[r²SCAN+U] Cr8O21 in P-1: V/N = 14 Å³/atom
[GGA-PBE] molybdenum platinum boride Mo4PtB4 in P2221, orthorhombic: V/N = 11 Å³/atom